Ba1 H9 Re1 [P6_3/mmc, hexagonal]
functional: PBE
ΔEf: -0.27 eV per atom